First-principles data

1. WMoAgAl5 in P4/mmm, +3.6% biaxial strain in the (100) plane, other dimensions held: r²SCAN near-Fermi-level density of states (DOS, window half-width ≈ 0.2 eV) 0.150 states/eV per atom, total energy per atom referenced to zero strain 39.21 meV/atom, average in-plane normal stress (+ tensile, − compressive) 10.54 GPa
2. ZrTaC$_2$ in R$\bar{3}$m, #166, +3.6% shear strain between [0001] and [1-100]: r²SCAN+rVV10 near-Fermi-level density of states (DOS, window half-width ≈ 0.2 eV) 0.275 states/eV per atom, mean Fermi velocity ⟨v$_F$⟩ 7.593 10⁵ m/s